DFT results

Within PET-OMat-S (machine-learned potential), Al4CoNi in P4/mmm is found to have a cell volume per atom of 15.2 Å^3/atom.